DFT results

* Cu3 Mg1 Zr1 (Cmcm): r2SCAN average Bader volume per Mg atom 6.6 Å3, average Bader volume per Zr atom 14.5 Å3, average Bader volume per Cu atom 18.6 Å3
* Ca1 Cu1 Ga2 Pd4 (R-3m): r2SCAN E_f -0.6 eV atom⁻¹
* Cr2 Fr1 O8 Sc1 (P-3): r2SCAN+U E_f -2.3 eV atom⁻¹
* Ca3 N6 Pu1 Th2 (C2/m): r2SCAN magnitude of the Pu spin magnetic moment with spin-orbit coupling 3.44 μB
* Hf3 Ir12 V1 (P4/mmm): r2SCAN E_f -0.8 eV atom⁻¹
* Ca2 La1 Ru1 (Pnma): r2SCAN V/N 31 Å³/atom
* Ti2Fe3Sn (P63/mmc): r2SCAN magnitude of the Ti spin magnetic moment with spin-orbit coupling 1.13 μB, magnitude of the Fe spin magnetic moment with spin-orbit coupling 2.48 μB, spin contribution to the total magnetic moment with SOC 4.25 μB per formula unit
* Ba1 Ir1 La1 O6 (P312): r2SCAN average Bader volume per Ba atom 26.7 Å3, average Bader volume per La atom 19.8 Å3, average Bader volume per Ir atom 10.2 Å3, average Bader volume per O atom 16.6 Å3
* Mg6 Sn6 Sr1 (Immm): r2SCAN intraband plasma frequency 3.85 eV, RMS Fermi velocity 5.67 ×10⁵ m/s, resistivity–mean free path product (ρλ) 20.5 ×10⁻¹⁶ Ω m², ħω_p,min 3.10 eV, largest principal plasma frequency 4.65 eV, ρ0λ along the best axis 14.6 ×10⁻¹⁶ Ω m²
* Ga1 Pd4 Si1 (Pnma): r2SCAN calculated band gap 0.0 eV
* Ni1 Y2 Zn7 (P-4m2): r2SCAN E_f -0.3 eV atom⁻¹
* Ag1 Ga2 Mg1 Zn1 (Cmcm): r2SCAN average Bader volume per Mg atom 6.9 Å3, average Bader volume per Ag atom 22.9 Å3, average Bader volume per Zn atom 19.1 Å3, average Bader volume per Ga atom 19.2 Å3